DFT results

Within PBEsol, V7Cr (space group No. 139) is found to have a net spin moment of 0.00 μ_B/atom.
CdAlAsSe (space group No. 160) was studied in HSE06, where its net spin moment equals 0.00 μ_B/atom.
SrNiSn2 (space group Cmcm) was studied in r2SCAN, where its net spin moment equals 0.00 μ_B/atom.
Within r²SCAN+U, Na6Ni3MnSb2O12 (space group No. 3) (remark: the magnetic order is undecided) is found to have a net spin moment of 0.12 μ_B/atom.